Calculated properties

| compound | symmetry | case | method | remark | result |
|---|---|---|---|---|---|
| interstitial O in amorphous Ga2O3 | - | charge -2, as an oxide ion, with O bonded to Ga at 1.97 Å, Ga at 1.98 Å, Ga at 2.01 Å, Ga at 2.08 Å | DFT (r2SCAN) | a learned potential made the glass | ω_max of the defect (harmonic, host fixed) 572 1/cm; Bader charge of that O -1.34 e |
| the gas-phase dissociative ionization e⁻ + Ir(OAc) → Ir⁺ + OAc + 2 e⁻ | - | - | ωB97M-V//ωB97X-D3(BJ) | not checked against measurements; a ground state's spin is unsure | thermochemical threshold at 0 K 12.13 eV |
| AlSb | F-43m | germanium replacing antimony at the intrinsic stacking fault on the (111) plane, in the q = -1 charge state | HSE06 on r²SCAN geometries (VASP) | not checked against measurements; uncertain by about 0.005 eV from the potential step across the fault | dopant segregation energy at the site closest to the fault plane, taken from the side of the polar fault with the lower dopant energy, negative values meaning segregation is favored 0.027 eV; minimum segregation energy over sites near the planar fault, for the side of the polar fault on which the defect has the lower energy, negative if bound to the fault 0.007 eV |
| RuSi | Pm-3m | point defect W_{Si} | DFT (r2SCAN) | - | Ω_rel (supercell size: 216 sites) 7.8 Å^3; separation between the defect atom and its nearest Ru neighbour 2.56 angstrom; QTAIM charge of the W defect atom 1.05 e |
| amorphous In-Ga-Zn oxide (In:Ga:Zn = 10:1:1) | - | O atom (bonded to 3 In; 2.70 Å from the defect) (the higher in coupling of 2 such) at an O vacancy (charge 0; the missing O was bonded to 3 In; nearest metals In at 1.8 Å, In at 2.3 Å, In at 2.3 Å, In at 3.1 Å and In at 3.6 Å) | DFT (r2SCAN) | such values missed their lab check; a learned potential made the glass; it may ionize in a larger cell | ¹⁷O quadrupole coupling constant (C_Q) 6.03 MHz; EFG asymmetry parameter η 0.50 |
| Si(100)-(2×1), with one Br on each dimer atom | - | etch step (*Si)2(*SiBr)SiBr + HBr(g) → (*Si)(*SiBr)SiBr2 + *SiH (HBr breaking the Si-Si back bond), 1.18 nm² cell | rev-vdW-DF2//r²SCAN+rVV10 | not checked against measurements; other bonds change too; the product probably lies well above its usual form | energy of the product relative to the separated reactants 1.03 eV |
| a free-standing (100) film of 6 cation layers cut from antipolar orthorhombic (Pbca) Hf0.5Zr0.5O2 | - | indexed on a 10.0 × 5.2 × 5.1 Å cell, Hf and Zr in alternate planes, with 1 × (O replaced by NH) on each face per 27 Å² cell | LDA on r²SCAN+rVV10 geometries | not checked against measurements; sensitive to the arrangement of H | size of the vacuum-level shift from one face to the other 0.00 eV |
| the reaction SiH2I* → SiHI* + H* on Si-terminated tetragonal MoSi2(112) | - | - | harmonic transition-state theory on optB88-vdW//rev-vdW-DF2 | the same calculation in rev-vdW-DF2 missed its lab check on barriers | lg(k_fwd/s⁻¹) at 200 °C 4.9; lg(k_fwd/s⁻¹) at 300 °C 6.2; lg(k_fwd/s⁻¹) at 400 °C 7.2; log10 of the site-normalized backward rate constant in s⁻¹ at unit coverages, 300 °C 4.1 |